DFT results

r2SCAN molecular dynamics run on initially clean Mo(100) with 7.6 F atoms added per nm², recoil ejection of MoF from the surface, kick along the outward normal to the group MoF as a whole with ligands that it shared with its neighbours, which has 9 Mo-Mo, 1 Mo-F and 1 F-Mo bonds to the surface and whose Mo lies 1.52 Å below the highest atom, 0.79 nm² cell at 0 K, one trajectory after a recoil of 8.575 eV finished: upward displacement of the MoF after 165.95 fs = 3.54 Å, upward displacement of the MoF after 201.91 fs = 4.01 Å, upward displacement of the MoF after 244.41 fs = 4.50 Å